When Cu2InScO4 [P-3m1] is calculated with WC, the ΔH<sub>f</sub> is -1.9 eV atom⁻¹.

When CoNi<sub>2</sub>Cu intermetallic [Cmmm, No. 65] is calculated with DFT-LDA, the ΔH<sub>f</sub> is 0.1 eV atom⁻¹.

When GeBi<sub>2</sub>Se<sub>2</sub>Te<sub>2</sub> [Imm2, No. 44] is calculated with GGA-PBEsol, the ΔH<sub>f</sub> is -0.2 eV atom⁻¹.

When Ta<sub>3</sub>W<sub>2</sub>Pt<sub>5</sub> intermetallic [P4/mmm, No. 123] is calculated with GGA-PBEsol, the ΔH<sub>f</sub> is -0.4 eV atom⁻¹.